DFT results

compound; space group; theory; formation energy [eV/atom]
ordered W0.5Mo0.5HfSe4; No. 25; PBE+D3(BJ); -0.79
Hg2SeTe; R3m; PET-MAD-S 1.6 (machine-learned potential); -0.22